Computed values

compound, case, theory, remark, calculated energy gap change of the dopant-free host with an equal number of excess electrons in a homogeneous neutralizing background [eV], "absorption-edge upshift ΔE (undoped host + jellium, same electron concentration n) [eV]", optical effective mass of the undoped host with the same number of electrons added in a jellium background [m_0], unscreened free-carrier plasma energy of the undoped crystal with as many electrons and a uniform neutralising background [eV]
"SnO2 (tetragonal, P42/mnm) with 1.56% H occupancy of the O site (8.6×10²⁰ cm⁻³)", "periodic dopants in the neutral charge state, lattice vectors of the r2SCAN-relaxed undoped host, spin-orbit effects omitted", TASK on r²SCAN geometries, the same calculation in HSE06 missed its lab check, -0.013, 1.193, 0.387, 1.75